Simulation summary

PBEsol ΔSCF on r2SCAN+rVV10 geometries gives a surface Zn atom (bonded to 4 O; 1.3 Å below the adsorbate-free surface's top heavy atom; one of 2 alike) beside reacted HCl (split into Cl (on Zn) and H (on O)) on hydroxylated wurtzite ZnO(0001), with 5.6 bridging OH per nm² (coverage 0.92 per nm²) (remark: its lab check passed, but had no case like this; the slab has an unscreened polarization field; the slab's own field lowers the top's lines by roughly 0.2 eV against the substrate's; its calibration, in a metal, may not carry over; other products may be lower) a core-level Zn 2p3/2 binding energy (from the vacuum level of the adsorbate-free surface, calibrated to one measured line) of 1024.52 eV.